crystal & symmetry & case & functional & remark & E$_{f}$ [eV per atom] & experiment \\
\hline
CuSe & P4/nmm & - & revPBE+D3(BJ) & doubtful: it includes the strain energy of another functional's geometry & 0.02 & CuSe (α, P63/mmc): formation enthalpy = -39.5 kJ/mol (298.15 K, direct synthesis calorimetry) \\
MoAs$_{2}$ & #12 & - & DFT (PBEsol) & - & -0.32 & - \\
SnGeS$_{2}$Se$_{2}$ & #12 & ultrathin sheet, 1L nanosheet & DFT-LDA & - & -0.25 & - \\
rutile ZnF$_{2}$ & #136 & - & DFT-LDA & - & -2.61 & formation enthalpy = -764.4 kJ/mol, or -2.641 eV/atom (298 K, fluorine bomb calorimetry) \\
Zn$_{2}$GeSiN$_{4}$ & #7 & - & PET-OMAD-S (machine-learned potential) & - & -0.63 & - \\
SnSiO$_{4}$ & #7 & - & MACE-MPA-0+D3(BJ) (machine-learned potential) & - & -2.23 & - \\
defect stannite ZnIn2Se4 & I-42m & - & DFT (PBEsol) & - & -0.56 & - \\
Pt$_{8}$GeSi$_{7}$ & #6 & - & PET-MAD-S 1.6 (machine-learned potential) & - & -0.66 & - \\
CdIn$_{2}$Se$_{2}$S$_{2}$ & #5 & - & DFT (r2SCAN) & - & -0.75 & - \\
Suzuki-type Li$_{6}$VCl$_{8}$ & - & - & DFT (PBEsol) & doubtful: it includes the strain energy of another functional's geometry & -1.75 & - \\
Ru$_{3}$Ni$_{2}$Si$_{10}$ & #71 & - & r²SCAN+rVV10 & doubtful: it includes the strain energy of another functional's geometry & -0.33 & - \\
CuAg$_{3}$In$_{4}$S$_{8}$ & #6 & - & DFT (PBE) & doubtful: it includes the strain energy of another functional's geometry & -0.40 & - \\
Mg3ZnSnSiO8 & R3m & - & DFT (PBEsol) & - & -2.33 & - \\
Bi4Sb4S6Te5Se & Pm & - & PBE+D3(BJ) & - & -0.25 & - \\
GeS$_{2}$ & #43 & - & PBEsol+D3(BJ) & doubtful: it includes the strain energy of another functional's geometry & -0.41 & GeS2 (phase not stated): formation enthalpy = -125.4 kJ/mol, or -0.4332 eV/atom (298 K) \\
NbS$_{2}$Cl$_{2}$ & #12 & - & PBE+D3(BJ) & - & -1.18 & - \\
Al3AsSb2 & Imm2 & - & DFT-LDA & - & -0.23 & - \\
Ga$_{6}$PAs$_{5}$ & #156 & - & DFT-LDA & doubtful: it includes the strain energy of another functional's geometry & -0.31 & - \\
L12 PtAu3 & Pm-3m & - & DFT-LDA & doubtful: it includes the strain energy of another functional's geometry & 0.04 & - \\
HfTiS2Se2 & Pm & sheet, 1 layer & PET-OMAD-S (machine-learned potential) & doubtful: it includes the strain energy of another functional's geometry & -1.33 & - \\
HfZr2Ti5N4 & Amm2 & - & DFT (r2SCAN) & doubtful: it includes the strain energy of another functional's geometry & -1.42 & - \\
Pt3SiGe & Cmcm & - & RPBE & doubtful: it includes the strain energy of another functional's geometry & -0.51 & - \\
WMoTe$_{4}$ & #11 & - & DFT-LDA & doubtful: it includes the strain energy of another functional's geometry & -0.14 & - \\
barium tin tetrafluoride & P4/nmm & nanosheet, layer count 1 & PBEsol+D3 & doubtful: it includes the strain energy of another functional's geometry & -3.09 & - \\